When monoclinic Ca2Mg3Ga (Cm) is calculated with DFT (r2SCAN), the unscreened Drude plasma energy is 3.72 eV, the smallest eigenvalue of the unscreened plasma frequency tensor is 2.83 eV, the first (lowest) plasmon energy is 10.77 eV, the negative of the ratio of the real to the imaginary part of the permittivity at 633 nm is 1.1, the solar absorptance at zero transmittance is 28 % and the daylight transmission at 10 nm thickness is 36 %.